DFT results

As measured, HfO2 (phase not stated) has a band gap of 6.0 eV. evGW0@r2SCAN gives HfO2 (hafnium oxide) (Pca2_1, orthorhombic) a calculated band gap E_g of 6.4 eV.